Simulation summary

The (101̄4) face of ordered Mg₀.₅Zn₀.₅O (R3̄m) (outermost layer MgZnO₂, subsurface MgZnO₂, from the bulk band edges) was studied in DFT-HSE06, where its E_vac − E_CBM equals 1.60 eV. The (010) surface of beta-Sn2P2O7 (P-1) (ending in Sn over O, from the bulk band edges) was studied in DFT-HSE06, where its E_vac − E_CBM equals 1.68 eV. The (101) face of Mn₂Ba₂OSe₂F₂ (I4/mmm) (outermost layer a half layer of Se, subsurface F, from the bulk band edges) was studied in DFT-r2SCAN, where its E_vac − E_CBM equals 2.52 eV. Within DFT-r2SCAN, the (112̄0) face of IrCoCa₃O₆ (R3̄c) (outermost layer 2 Ca, subsurface 2 O, from the bulk band edges) is found to have an E_vac − E_CBM of 2.65 eV. The (011̄2) face of CrZnF₆ (R3̄) (outermost layer F, subsurface 2 F, from the bulk band edges) was studied in DFT-HSE06, where its E_vac − E_CBM equals 7.46 eV. Within DFT-r2SCAN, the (110) surface of InTaF6 (Fm-3m) (ending in 2 F over InTaF2, from the bulk band edges) is found to have an E_vac − E_CBM of 3.39 eV. The (112̄) face of VSnAgO₅ (C2/c) (outermost layer O, subsurface O and AgVO, from the bulk band edges) was studied in DFT-HSE06, where its E_vac − E_CBM equals 5.55 eV. The (001) face of WScCa₂O₆ (P2₁/c) (outermost layer Ca₂O₂, subsurface 2 O, from the bulk band edges) was studied in DFT-HSE06, where its E_vac − E_CBM equals 1.22 eV. Within DFT-HSE06, the (010) face of CsH₃P₂O₆ (P1̄) (outermost layer H (out of CsH), subsurface a half layer of H₂O₂ and O, from the bulk band edges) is found to have an E_vac − E_CBM of 1.10 eV. Within DFT-HSE06, the (110) face of CdCu₂SiTe₂S₂ (C2) (outermost layer a half layer of Cd, subsurface Te, from the bulk band edges) is found to have an E_vac − E_CBM of 3.46 eV. Within DFT-HSE06, the (112) surface of CaZnFe(AsO4)2(O2) (P-1) (ending in half a plane of Ca over O, from the bulk band edges) is found to have an E_vac − E_CBM of 6.76 eV. Within DFT-r2SCAN, the (100) surface of OsSbS (P21/c) (ending in S over Os, from the bulk band edges) is found to have an E_vac − E_CBM of 3.79 eV. Within r2SCAN+U, the (110) face of Al₂MnO₄ spinel (Fd3̄m) (outermost layer a half layer of Al, subsurface O, from the bulk band edges) is found to have an E_vac − E_CBM of 2.05 eV. The (001) face of cryolite-type VNa₃F₆ (outermost layer Na, subsurface F, from the bulk band edges) was studied in DFT-HSE06, where its E_vac − E_CBM equals 1.81 eV. The (001) face of TiAg₂SrS₄ (I222) (outermost layer Ag, subsurface 2 S, from the bulk band edges) was studied in DFT-HSE06, where its E_vac − E_CBM equals 4.07 eV. The (111) face of WScO₄ (Cmmm) (outermost layer 2 O, subsurface ScW, from the bulk band edges) was studied in r2SCAN+U, where its E_vac − E_CBM equals 3.82 eV. Within DFT-HSE06, the (110) face of rutile MgF₂ (outermost layer F, subsurface Mg₂F₂, from the bulk band edges) is found to have an E_vac − E_CBM of 1.94 eV. Within r2SCAN+U, the (1-10) surface of FeVO4·H2O (P-1) (ending in H (out of H2O) over OH (out of H2O) and O, from the bulk band edges) is found to have an E_vac − E_CBM of 4.84 eV. The (133̄) face of La₂Ba₉S₁₂ (C2/m) (outermost layer 2 S, subsurface Ba₉La₂S₈, from the bulk band edges) was studied in r2SCAN+rVV10, where its E_vac − E_CBM equals 2.25 eV. The (110) face of CsN₃O₄ (Pca2₁) (outermost layer Cs, subsurface O and Cs, from the bulk band edges) was studied in DFT-HSE06, where its E_vac − E_CBM equals 2.47 eV. Within DFT-r2SCAN, the (010) face of BiBaO₂I (Cmcm) (outermost layer a half layer of I, subsurface Ba and Bi, from the bulk band edges) is found to have an E_vac − E_CBM of 3.25 eV. The (110) face of ordered Al₂CSe₀.₅S₀.₅ (I4̄) (outermost layer Al, subsurface CSe, from the bulk band edges) was studied in DFT-r2SCAN, where its E_vac − E_CBM equals 4.07 eV. Within DFT-r2SCAN, the (112̄0) face of SnIn₂CaO₆ (R3) (outermost layer O, subsurface O, O and CaIn₂Sn, from the bulk band edges) is found to have an E_vac − E_CBM of 4.58 eV. The (001) face of UPd₂S₄ (I4₁/a) (outermost layer a half layer of Pd, subsurface 2 S, from the bulk band edges) was studied in DFT-HSE06, where its E_vac − E_CBM equals 5.27 eV. Within DFT-HSE06, the (0001) face of Cu₃AgO₂ (R3̄m) (outermost layer O, subsurface AgCu₃, from the bulk band edges) is found to have an E_vac − E_CBM of 3.73 eV. Within DFT-HSE06, the (100) face of Sm₂BaS₄ (Pnma) (outermost layer Ba, subsurface S, from the bulk band edges) (remark: 4f levels left out) is found to have an E_vac − E_CBM of 2.30 eV. The (100) face of MnLaN₂ (Pmmn) (outermost layer MnLaN2, subsurface MnLaN2, from the bulk band edges) was studied in DFT-r2SCAN, where its E_vac − E_CBM equals 2.35 eV. The (010) surface of CaBiO(PO4) (P-1) (ending in O over P, from the bulk band edges) was studied in DFT-r2SCAN, where its E_vac − E_CBM equals 3.64 eV. The (101̄1) face of YF₃ (P3̄c1) (outermost layer F, subsurface a half layer of F, a half layer of F and Y, from the bulk band edges) was studied in DFT-HSE06, where its E_vac − E_CBM equals 0.61 eV. The (102̄) face of NbGaCa₄O₈ (P2₁/c) (outermost layer Ca, subsurface O, from the bulk band edges) was studied in DFT-r2SCAN, where its E_vac − E_CBM equals 0.03 eV. The (210) surface of KCrV2O7 (P2/c) (ending in O over O and O, from the bulk band edges) was studied in DFT-HSE06, where its E_vac − E_CBM equals 4.76 eV. Within r2SCAN+U, the (010) face of Na₂VO₈P₂ (P2₁/c) (outermost layer Na, subsurface O and O, from the bulk band edges) is found to have an E_vac − E_CBM of 3.07 eV.